Computed values

C interstitial near the nitrided SiO2/4H-SiC interface on the polar faces, 2.2 Å into the amorphous SiO2 from interface 2, the C face, (000-1), of 4H-SiC against nitrided SiO2, bonded to 1 O + 1 Si at charge +2, bonded to 1 O + 2 Si at charge -2 by HSE06 (remark: one site in one model) => total spin magnetization in charge state +2 0.00 μB, C–O bond length, the shortest bond of the C atom, in charge state +2 1.110 Å, intrinsic atomic orbital (IAO) partial charge of C in charge state +2 0.33 e
Al vacancy close to the Si3N4/Al0.25Ga0.75N interface for the two polar orientations of Al0.25Ga0.75N, 5.8 Å deep in Al0.25Ga0.75N, measured from interface 1 (metal-polar (0001) face of Al0.25Ga0.75N against Si3N4), 4 N neighbours by HSE06 (remark: one site in one model) => total spin magnetization in charge state -3 0.00 μB, shortest N-N distance across the vacancy in charge state -3 3.47 Å